Simulation summary

formula  space group  case  method  remark  result
gaseous RuCpH  -  name: (cyclopentadienyl)hydridoruthenium  binary-encounter-Bethe (BEB) theory on Hartree-Fock orbitals with an ωB97M-V threshold  not checked against measurements; Hartree-Fock's electronic state may differ from DFT's  Maxwellian-averaged ionization rate coefficient at an electron temperature of 2 eV 1e-15 m³/s; Maxwellian-averaged ionization rate coefficient at an electron temperature of 3 eV 5.8e-15 m³/s; Maxwellian-averaged ionization rate coefficient at an electron temperature of 5 eV 3e-14 m³/s; Maxwellian-averaged ionization rate coefficient at an electron temperature of 10 eV 1.3e-13 m³/s
gas-phase reaction TiCl3(OtBu) → TiCl3 + OtBu  -  -  PBE0-D3(BJ)  -  initial-state Ti-O bond length for the ligand that is lost 1.710 angstrom; total Wiberg-Mayer bond order to the leaving ligand 1.26; reciprocal of the compliance constant of the bond that breaks 522 N/m; net Bader charge on the leaving group in the reactant -0.42 e; bond snapping energy (electronic, unrelaxed fragments) 436 kJ mol⁻¹
GaAs (F-43m) with Se replacing 3.12% of the As atoms (6.9×10²⁰ cm⁻³)  -  periodic dopants in the neutral charge state, lattice vectors of the r2SCAN-relaxed undoped host, spin-orbit effects omitted  LAK on r2SCAN geometries  the same calculation in HSE06 missed its lab check  shift of the absorption onset to higher energy on filling the rigid bands of the undoped host with as many electrons 0.644 eV; electron optical mass (pristine host, rigid-band model, same carrier concentration) 0.212 m_0; unscreened ħω_p (undoped host, rigid bands, same electron concentration) 2.11 eV
titanium adatom layer on the aluminum-terminated Al3Ti(110) surface  -  periodic surface cell of 1.4 square nanometres  rev-vdW-DF2  the surface itself rearranges; the program warned about an electronic state  work function Φ at 17.1 nm⁻² 3.65 eV; work function Φ at 17.9 nm⁻² 3.64 eV; mean net charge per adsorbate from Bader analysis, coverage 17.9 per nm² 0.17 e
gaseous Pt(acac)  -  name: (acetylacetonato)platinum  ωB97M-V//ωB97X-D3(BJ)  -  change in cation energy upon geometry optimization from the neutral structure -0.45 eV; ΔE for anion relaxation from the neutral equilibrium structure -0.30 eV
hydroxylated (-111) surface of monoclinic HfO2 with 2.3 terminal OH/nm², 2.3 bridging OH/nm² and 2.3 H2O/nm²  -  band of the O-H stretch of OH bonded to Hf (3 modes per cell), slab model with a cell area of 1.3 nm²  rev-vdW-DF2  -  mean bond length ⟨r⟩ of the stretching bonds 0.973 angstrom
pristine am-InGaZnO4 surface  -  O atom (in C2H3O2; bonded to C, and to Zn of the surface) of reacted acetic acid (split into C2H3O2 (on In and Zn) and H (on O)), at a coverage of 0.86/nm²  HSE06 ΔSCF on r2SCAN+rVV10 geometries  not checked against measurements; one small patch, and a learned potential made the glass; other products may be lower  O 1s binding energy minus that of O bonded to C in gaseous AcOH -0.12 eV
stack of MoSe2, WSe2 and WSe2 (bottom to top) in AbA CaC BcB stacking  -  site letters run upward, cations lowercase and anions uppercase, layers constrained to equal in-plane lattice constants  LDA  not checked against measurements  lattice const. 3.250 angstrom; electrostatic potential jump from the vacuum below to the vacuum above 178.9 mV; vertical electric polarisation P_2D (upwards taken as positive) 1.584 pC/m
product complex of the gas-phase reaction Si(CH3)3(OCH3) + Si(OH)(NH2)3 → Si(CH3)3(OSi(NH2)3) + CH3OH  -  singlet; second reactant: a molecular model of a silanol on nitride; surface modeled: silicon nitride  ωB97M-V//ωB97X-D3(BJ)  not checked against measurements  ΔH(298 K) relative to separated reactants -52.1 kJ mol⁻¹
the reaction IrF6(g) + 3 HCHO(g) → Ir(s) + 3 CO(g) + 6 HF(g)  -  -  CCSD(T) with measured sublimation enthalpies  -  298 K reaction enthalpy -7.95 eV
the gas-phase dissociation Fe(CO)4(PH3)⁻ (in loosely held pieces) → Fe(CO)3(PH3)⁻ + CO  -  -  ωB97M-V//ωB97X-D3(BJ)  not checked against measurements; the double hybrid and the other functionals disagree  fragmentation energy at 0 K 0.85 eV
amorphous In2O3  -  O atom (bonded to 4 In; 2.90 Å from the defect) at an O vacancy (charge +2; the missing O was bonded to 4 In; nearest metals In at 1.9 Å, In at 2.3 Å, In at 2.6 Å, In at 2.8 Å and In at 3.0 Å)  r²SCAN  such values missed their lab check; a learned potential made the glass  NQCC C_Q for ¹⁷O -1.06 MHz; quadrupole asymmetry parameter η 0.86
gaseous Fe(CO)3(OH2)  -  name: aquatricarbonyliron  ωB97M-V//ωB97X-D3(BJ)  not checked against measurements  ionisation energy (vertical) 6.99 eV; electron affinity (vertical) 0.26 eV
SiF3I adsorbed on Si-terminated Mo3Si(110)  -  -  r2SCAN+rVV10//rev-vdW-DF2  the same calculation in rev-vdW-DF2 missed its lab check  adsorption energy E_ads (negative = bound) -0.53 eV; formation energy referenced to gas-phase HF, SiH4, HI and H2 -5.26 eV
first transition state in the aqueous cleavage of the Ge-N bond of Ge(OH)3-NHGeH3 (a cluster model of germanium oxynitride) by HF2⁻  -  3 further explicit waters, etchant at 1 mol/L, associative path; at this point: Ge-F forms  ωB97M-V/SMD//B3LYP-D4  -  Wiberg bond order between the central Ge and the leaving N 0.62; IAO partial charge of the central Ge 1.72 e; intrinsic atomic orbital (IAO) charge of the departing nitrogen -0.88 e; bond order (Wiberg) of the nascent Ge–F bond 0.14
Si-N cleavage in SiH(NH2)2-NHSiH3 (cluster model of H-rich nitride or polysilazane, water as reactant and solvent)  -  associative pathway in pure water, 3 extra explicit H2O  ωB97M-V/C-PCM//B3LYP-D4  this method missed its lab check; ωB97M-V's Si-N barriers are far below those from measured etch rates  ΔG‡ at 25 °C (maximum rise in G from the reactants or any prior minimum) 78.2 kJ mol⁻¹; log10(k_Eyring/s⁻¹) per bond at 25 °C in pure water -0.9
clean Ru(0001) surface after uptake of 11.9 Br atoms/nm²  -  removal of one surface atom as RuBr3(g), in-plane supercell area: 0.76 nm2  r2SCAN+rVV10  not checked against measurements; a rebuilt layer, which a real surface needn't reach; an upper bound  minimum removal energy over the sites sampled, any ligands coming from the surface 2.26 eV
otherwise H-terminated Si(110)  -  reaction AsH3(g) → AsH2* + H* (dissociative adsorption; AsH2 goes to the Si atom and H to the Ge atom) at two bonded surface atoms (bare Si and bare Ge), 1.25 nm² simulation cell  transition-state theory on RPBE//r2SCAN+rVV10  r2SCAN+rVV10 missed its lab check on barriers  log10 of the rate in s⁻¹ per unoccupied site for gas-phase reactant at 1 Torr crossing the barrier at 400 °C -1.0; log10 of the rate in s⁻¹ per unoccupied site for gas-phase reactant at 1 Torr crossing the barrier at 600 °C -0.2; log10 of the rate in s⁻¹ per unoccupied site for gas-phase reactant at 1 Torr crossing the barrier at 800 °C 0.4; log10 of the rate in s⁻¹ per unoccupied site for gas-phase reactant at 1 Torr crossing the barrier at 1000 °C 0.8
amorphous GaZnO_x (Ga/Zn = 1/5)  -  Zn atom (bonded to 4 O; to 3 O without the defect; 2.40 Å from the defect) at interstitial H (charge -1; as a hydroxyl; nearest metals Zn at 2.4 Å, Zn at 2.4 Å, Zn at 2.6 Å, Zn at 2.6 Å and Zn at 3.3 Å)  r²SCAN  such values missed their lab check; a learned potential made the glass; it may ionize in a larger cell; metals trap two of the electrons, and in HSE06 such forms are almost never as stable as charge +1; includes a lasting rearrangement of the glass  ⁶⁷Zn quadrupole coupling constant (C_Q) 26.1 MHz; quadrupole asymmetry parameter η 0.34
subsurface interstitial N under the Al/Ir-terminated IrAl(110) surface  -  2.0 N atoms/nm², most stable site up to 2.15 Å deep  RPBE on rescaled rev-vdW-DF2 geometries  the same calculation in rev-vdW-DF2 missed its lab check on pure metals  absorption energy of N relative to NH3(g) − 3/2 H2(g) (negative = exothermic) 3.66 eV; E − E(N on surface) 2.14 eV
amorphous MoO3 slab with a surface OH density of 4.1 per nm², modeling the native oxide on molybdenum  -  reaction O-H* + HfCl4 → O-HfCl3* + HCl at a full inhibitor layer of aniline (bound by aniline + OH* → C6H6N* + H2O; 2.7 per nm²), 1.46 nm² periodic slab model  optB88-vdW//r2SCAN+rVV10  not checked against measurements; from a constrained structure, not a true saddle; one patch of a glass that a learned potential made  apparent activation energy relative to the separated reactants -0.82 eV; activation barrier from the adsorbed state 0.47 eV; ΔE‡ shift of the TS level by the inhibitor (inhibited − uninhibited, best site on each) -0.16 eV
interstitial Cl in amorphous Ga-Zn oxide (Ga:Zn = 1:1)  -  at a site where it rests at charge -1 as a chloride ion, with Cl bonded to Zn at 2.34 Å, Ga at 2.58 Å, Zn at 2.79 Å, Fermi level at the conduction band minimum, against ½Cl2  DD-PBE0  a learned potential made the glass; not checked against measurements; one site in one model  E_f (q = -1) -1.64 eV
bare Si(100) p(2×2) surface with tilted dimers  -  surface Si atom (bonded to 3 Si, and to Cl of the adsorbate; 0.3 Å below the adsorbate-free surface's top heavy atom) beside the adsorbed product of the step HfCl4 → HfCl3* + Cl*, at a coverage of 0.85/nm²  r2SCAN on r2SCAN+rVV10 geometries  the product may have lower forms  Si Bader charge (ground state) 0.68 e; Bader charge on core-ionised Si, counting the hole's positive charge -0.49 e
interstitial H in a stack with an a-HfO2 dielectric and W(110) top and bottom electrodes  -  separation of 1.6 Å from the electrode's top atomic plane facing interface 1, areal concentration 8.8×10¹³ cm⁻²  r²SCAN  one site in one model; only its sign was checked against measurements  Δφbn (positive if EWF rises) 0.02 eV
first intermediate in the aqueous cleavage of the Si-O bond of SiF2-O in the ring SiF2O(SiH2O)4 (a cluster model of SiO2) by HF with H3O⁺  -  3 further explicit waters, etchant at 1 mol/L, its parts already together, associative path; at this point: adduct  ωB97M-V/SMD//B3LYP-D4  -  Wiberg bond order between the central Si and the leaving O 0.64; IAO partial charge of the central Si 2.00 e; intrinsic atomic orbital (IAO) charge of the departing oxygen -0.99 e
the gas-phase reaction AlH3(py) → AlH3 + pyridine  -  py: pyridine  PBE0-D3(BJ)  -  initial-state Al-N bond length for the ligand that is lost 2.032 angstrom; total Wiberg-Mayer bond order to the leaving ligand 0.44; reciprocal of the compliance constant of the bond that breaks 124 N/m; net Bader charge on the leaving group in the reactant 0.01 e; bond snapping energy (electronic, unrelaxed fragments) 158 kJ mol⁻¹
HfO2:(Gd,F) in the polar Pca2₁ phase, 6.25% cation-site Gd and 3.12% anion-site F  -  σ = 0, single SQS configuration, Hf30Gd2O62F2  HSE  not checked against measurements  BH 211 GPa; shear modulus (Voigt–Reuss–Hill average) 110 GPa
aqueous C2H10N2²⁺  -  singlet, protonated at amine N ×2; ligand, in any protonation state: ethylenediamine  ωB97M-V/SMD//B3LYP-D4 with no outer waters  -  HOMO energy -13.048 eV; lowest unoccupied molecular orbital (LUMO) energy (state may be diffuse) 0.989 eV; continuum solvation free energy ΔG_solv -981.4 kJ mol⁻¹; electric dipole moment μ (centre-of-mass origin) 0.00 D
isolated neutral P–Ag diatomic system  -  collision treated classically, repulsive wall only, lowest state found, as a function of relative translational energy  scalar-relativistic PBE0  not checked against measurements  momentum-transfer cross section at 100 eV 3.71 Å²; momentum-transfer cross section at 300 eV 2.33 Å²; momentum-transfer cross section at 1000 eV 1.21 Å²; momentum-transfer cross section at 3000 eV 0.582 Å²
amorphous Al2O3 with 7.2 OH per nm²  -  reaction WF6 → WF5* + F* at a full inhibitor layer of bis(dimethylamino)dimethylsilane (bound by SiMe2(NMe2)2 + H* → SiC4H12N* + C2H7N; 1.8 per nm²), 1.11 nm² cell, gas at 10 Pa  transition-state theory on r2SCAN+rVV10  not checked against measurements; a product has no bond to the surface, and might desorb; a surface atom is drawn up, over an unknown barrier; from a constrained structure, not a true saddle; one patch of a glass that a learned potential made; other bonds change too; the slab has a lower form; the top may be a constrained point on the way into the layer; with estimated vibrations  log10 of the rate constant of the reverse reaction in s⁻¹ at 400 °C -2.6
wurtzite AlN  P63mc  Ge on Al's site next to a vacancy of N, charge +2, atom: Ge with 3 N at 1.92 to 1.93 Å, part of the defect  r2SCAN ΔSCF  such values missed their lab check  Ge 2p core-level binding energy shift relative to substitutional Ge on the Al site in charge state +1 -0.23 eV; initial-state Ge 2p binding-energy shift with respect to the Ge_Al defect with charge +1 0.18 eV; Ge 2p XPS shift due to final-state effects (referenced to germanium substituting for aluminum in the +1 charge state) -0.41 eV
gas-phase dissociative electron attachment e⁻ + Se(SiMe3)F → SeF⁻ + SiMe3  -  -  B2GP-PLYP-D3(BJ)//ωB97X-D3(BJ)  not checked against measurements  thermodynamic threshold (T = 0 K) 1.15 eV